| Crystal | Symmetry | Functional | Result |
|---|---|---|---|
| Ba₃Ni₃Ga₈ | Immm, orthorhombic | r²SCAN | electrons per atom (filled shells, Ba 5p) 5.9; band centre from the Fermi level (filled shells, Ba 5p) -13.57 eV; electrons per atom (filled shells, Ni 3d) 9.0; band centre from the Fermi level (filled shells, Ni 3d) -1.60 eV; electrons per atom (filled shells, Ga 4s) 1.2; band centre from the Fermi level (filled shells, Ga 4s) -6.26 eV |
| V2Ru3Pt3 | Pmmm | r²SCAN | electrons per atom (filled shells, V 3d) 3.8; band centre from the Fermi level (filled shells, V 3d) -2.45 eV; electrons per atom (filled shells, Ru 4d) 7.3; band centre from the Fermi level (filled shells, Ru 4d) -2.87 eV; electrons per atom (filled shells, Pt 5d) 8.8; band centre from the Fermi level (filled shells, Pt 5d) -4.41 eV |